First-principles data

Formula  Symmetry  Method  Result
Sb2OSe2  P4/nmm  r²SCAN+D4  E_exf 26.8 meV/Å²; exfoliation energy per unit area without the van der Waals term 12.38 meV/Å²
CrGeTe3  R-3  r²SCAN+rVV10  E_exf 18.29 meV/Å²